Calculated properties

crystal, system, functional, remark, energy of the molecule beside the bond before it reacts (relative to the free gas and the empty glass) [eV]
hydrogenated amorphous silicon carbonitride (SiCN:H) with 39% H (modelled as Si36N22C28H54), "reaction Si-N + H2O → Si-OH + H-N of one molecule with one Si-N bond, at one 1.72 Å bond picked as typical, with the attacked Si bonded to 3 N and 1 C, and the leaving N to 1 H and 2 Si at angles of 118° and 128° to the bond", r2SCAN on r2SCAN+rVV10 geometries, not checked against measurements; the glass is a bond-switching model, -0.13